First-principles data

PBEsol gives the Σ7 (321)[-111] symmetric tilt grain boundary in rock-salt TiN (remark: not checked against measurements) an ideal work of separation of 3.08 J m-2.

ωB97M-V//ωB97X-D3(BJ) predicts that Ir(CO)⁺ → Ir⁺ + CO (gas phase) (remark: not checked against measurements; a ground state's spin is unsure) has a dissociation energy D_0 of 2.93 eV.